DFT results

amorphous InGaZnO4 of low density (5.53 g/cm³), Ga atom (with a share of the trapped electrons; neighbours O at 1.89, 1.89 and 1.91 Å; nearest metal In at 2.73 Å; 1.66 Å from the defect) at an O vacancy (charge 0; the missing O was bonded to 2 In and 1 Ga; nearest metals In at 1.5 Å, Ga at 1.7 Å, In at 2.5 Å, Zn at 3.2 Å and In at 3.5 Å) by r2SCAN (remark: not checked against measurements; a learned potential made the glass; with the core hole its sign may differ) -> Ga 1s binding energy shift without final-state effects, relative to the Ga average in the defect-free film 0.23 eV, Ga 1s binding energy shift without final-state effects, relative to the same atom in the absence of the defect 0.32 eV